| formula | symmetry | method | density [g/cm³] | energy above competing phases [meV/atom] | cohesive energy [eV/atom] |
|---|---|---|---|---|---|
| calcite-type AlBO3 | R-3c | r2SCAN | 3.60 | 2 | 6.62 |